Simulation summary

When CaAg₂SnS₄ [I4̄2m] is calculated with r²SCAN+rVV10, the electron band mass is 0.28 m0.